DFT results

Crystal & System & Functional & Remark & G(product complex) − G(separated reactants) at 25 °C [kJ/mol] \\
\hline
germanium Ge-Ge bond oxidation (aqueous, oxidizer H2O2, cluster model GeF3-GeH3) & 3 additional explicit water molecules, 1 M etchant, stepwise oxidation & PBE0-D3(BJ)/SMD//B3LYP-D4 & this method missed its lab check & -345.5 \\
Si-N bond-breaking reaction in wet etching of silicon nitride (modeled as a Si(OH)3-NH2 cluster) by aqueous OH⁻ with N(CH3)4⁺ & 3 more waters included explicitly, 1 mol dm⁻³ etchant with its components already associated, proceeds associatively & PBE0-D3(BJ)/SMD//B3LYP-D4 & this method missed its lab check & -61.2 \\